Simulation summary

Q: What does r2SCAN+rVV10 give for La4GeBiN (Cmcm)?
A: The average La Bader charge is 1.39 e, the average Ge Bader charge is -2.01 e, the average Bi Bader charge is -1.77 e and the average N Bader charge is -1.77 e.

Q: What does r²SCAN give for Ca2Cu3AgAs4 (P-4m2)?
A: The average Ca Bader charge is 1.45 e, the average Cu Bader charge is 0.05 e, the average Ag Bader charge is -0.07 e and the average As Bader charge is -0.75 e.

Task: estimate the r²SCAN result for SrLaB12 (P4/mmm).
Answer: average Sr Bader charge 1.51 e, average La Bader charge 1.80 e and average B Bader charge -0.28 e

Task: estimate the r²SCAN result for YV2Ge2 (I4/mmm).
Answer: average Y Bader charge 1.67 e, average V Bader charge 0.65 e and average Ge Bader charge -1.48 e

Task: estimate the r²SCAN result for SmHS (P-6m2).
Answer: average Sm Bader charge 1.87 e, average H Bader charge -0.59 e and average S Bader charge -1.28 e

Task: estimate the r2SCAN+U result for Y2Mo2O7 (I41/a).
Answer: average Y Bader charge 2.28 e, average Mo Bader charge 2.37 e and average O Bader charge -1.33 e

Q: What does r²SCAN give for V8WMo4 (Cm)?
A: The average V Bader charge is 0.38 e, the average W Bader charge is -0.71 e and the average Mo Bader charge is -0.58 e.

Q: What does r2SCAN+rVV10 give for C13H16BNO2 (C2/c)?
A: The average C Bader charge is 0.11 e, the average H Bader charge is 0.04 e, the average B Bader charge is 2.28 e, the average O Bader charge is -1.35 e and the average N Bader charge is -1.61 e.

Q: What does r²SCAN give for Rh2TaIn (Pmmm)?
A: The average Rh Bader charge is -0.92 e, the average Ta Bader charge is 1.36 e and the average In Bader charge is 0.48 e.

Task: estimate the r2SCAN+rVV10 result for KY3Ag2Se6 (C2/m).
Answer: average K Bader charge 0.78 e, average Ag Bader charge 0.42 e, average Y Bader charge 1.96 e and average Se Bader charge -1.25 e

Task: estimate the r²SCAN result for Mg2Co3Ga4 (Fmmm).
Answer: average Mg Bader charge 1.60 e, average Co Bader charge -0.59 e and average Ga Bader charge -0.36 e

Q: What does r2SCAN+rVV10 give for K6InTe4Cl (P63mc)?
A: The average K Bader charge is 0.80 e, the average In Bader charge is 0.77 e, the average Te Bader charge is -1.18 e and the average Cl Bader charge is -0.87 e.

Q: What does r2SCAN+rVV10 give for C9H13N3O3 (P-1)?
A: The average C Bader charge is 0.56 e, the average H Bader charge is 0.09 e, the average O Bader charge is -1.20 e and the average N Bader charge is -0.89 e.

Task: estimate the r²SCAN result for Y3NbO7 (P-1).
Answer: average Y Bader charge 2.25 e, average Nb Bader charge 2.90 e and average O Bader charge -1.38 e

Task: estimate the r2SCAN+rVV10 result for C13H15ClO7 (P1).
Answer: average C Bader charge 0.38 e, average H Bader charge 0.25 e, average O Bader charge -1.21 e and average Cl Bader charge -0.32 e

Q: What does r2SCAN+rVV10 give for In5As3Se3 (Pmm2)?
A: The average In Bader charge is 0.95 e, the average As Bader charge is -0.84 e and the average Se Bader charge is -0.75 e.

Q: What does r2SCAN+rVV10 give for Nb3WTe7Se (R3m)?
A: The average Nb Bader charge is 1.18 e, the average W Bader charge is 1.00 e, the average Te Bader charge is -0.56 e and the average Se Bader charge is -0.65 e.

Task: estimate the r²SCAN result for AlP3O9 (Cc).
Answer: average Al Bader charge 2.64 e, average P Bader charge 3.93 e and average O Bader charge -1.60 e

Task: estimate the r²SCAN result for TaV4Al3 (Pmmm).
Answer: average Ta Bader charge -0.64 e, average V Bader charge 0.30 e and average Al Bader charge -0.18 e

Task: estimate the r²SCAN result for Nb6FeNi (I4/mmm).
Answer: average Nb Bader charge 0.27 e, average Fe Bader charge -0.67 e and average Ni Bader charge -0.97 e

Q: What does r²SCAN give for Sc4Rh2InGa (R-3m)?
A: The average Sc Bader charge is 1.52 e, the average Rh Bader charge is -1.94 e, the average In Bader charge is -0.98 e and the average Ga Bader charge is -1.23 e.

Q: What does r2SCAN+rVV10 give for BiSbS3 (Pnma)?
A: The average Bi Bader charge is 1.35 e, the average Sb Bader charge is 1.28 e and the average S Bader charge is -0.88 e.

Q: What does r²SCAN give for Y3AgIn3Ge2 (P-62m)?
A: The average Y Bader charge is 1.59 e, the average Ag Bader charge is -0.89 e, the average In Bader charge is -0.28 e and the average Ge Bader charge is -1.53 e.

Task: estimate the r²SCAN result for MnFe2Zn6 (C2/m).
Answer: average Mn Bader charge 0.40 e, average Fe Bader charge 0.02 e and average Zn Bader charge -0.07 e

Q: What does r2SCAN+rVV10 give for GaCl3 (C2/m)?
A: The average Ga Bader charge is 1.64 e and the average Cl Bader charge is -0.55 e.

Task: estimate the r²SCAN result for SrPt3Ga4 (P4/mmm).
Answer: average Sr Bader charge 1.44 e, average Pt Bader charge -1.31 e and average Ga Bader charge 0.62 e

Q: What does r2SCAN+rVV10 give for Ba4PdTeI2 (P2/m)?
A: The average Ba Bader charge is 1.26 e, the average Pd Bader charge is -1.81 e, the average Te Bader charge is -1.47 e and the average I Bader charge is -0.89 e.

Q: What does r²SCAN give for Sc5Sb4S (I4/mmm)?
A: The average Sc Bader charge is 1.59 e, the average Sb Bader charge is -1.60 e and the average S Bader charge is -1.55 e.

Q: What does r²SCAN give for Zr5Al (Cmmm)?
A: The average Zr Bader charge is 0.25 e and the average Al Bader charge is -1.27 e.

Q: What does r2SCAN+rVV10 give for Eu4OBr6 (P63mc)?
A: The average Eu Bader charge is 1.53 e, the average O Bader charge is -1.43 e and the average Br Bader charge is -0.79 e.

Task: estimate the r²SCAN result for Ba2Pd6ZnAs (C2/m).
Answer: average Ba Bader charge 1.33 e, average Pd Bader charge -0.45 e, average Zn Bader charge 0.22 e and average As Bader charge -0.18 e

Q: What does r2SCAN+rVV10 give for Ba4Sb3 (I-43d)?
A: The average Ba Bader charge is 1.26 e and the average Sb Bader charge is -1.68 e.